V4Mn5Zn (space group P4/mmm) was studied in r²SCAN, where its density of electronic states at ε_F equals 0.42 per eV per atom.